DFT results

Task: estimate the r2SCAN result for a dilute Ta impurity in alpha-Co in P63/mmc, no. 194.
Answer: heat of solution of Ta on Co's site 0.56 eV, heat of solution of Ta on Co's site at saturation 0.98 eV and change of volume by one atom of Ta on Co's site 6.3 Å³